Mg2VN3 [Cc] by evGW0 -> calculated band gap 3.97 eV